{"formula": "OsAl", "sg": "Pm-3m", "case": "He_i center, under 1 bar of He, if no compound forms", "xc": "PBEsol on rescaled r2SCAN geometries", "remark": "not checked against measurements", "log₁₀ solubility of He (He/host atomic ratio) at 100 °C": -72.1, "log₁₀ solubility of He (He/host atomic ratio) at 400 °C": -42.7, "log₁₀ solubility of He (He/host atomic ratio) at 800 °C": -29.0}
{"formula": "IrAl", "sg": "Pm-3m", "case": "He_i center, under 1 bar of He, if no compound forms", "xc": "r2SCAN+rVV10 on rescaled r2SCAN geometries", "remark": "not checked against measurements; the real crystal is probably full of vacancies, unlike this ideal one", "log₁₀ solubility of He (He/host atomic ratio) at 100 °C": -86.9, "log₁₀ solubility of He (He/host atomic ratio) at 400 °C": -50.8, "log₁₀ solubility of He (He/host atomic ratio) at 800 °C": -34.1}
{"formula": "MoN", "sg": "Pnma", "case": "He_i center, under 1 bar of He, if no compound forms", "xc": "DFT-r2SCAN", "remark": "not checked against measurements; the defect's cell may have distorted, which slightly raises its energy", "log₁₀ solubility of He (He/host atomic ratio) at 100 °C": -64.8, "log₁₀ solubility of He (He/host atomic ratio) at 400 °C": -39.0, "log₁₀ solubility of He (He/host atomic ratio) at 800 °C": -27.1}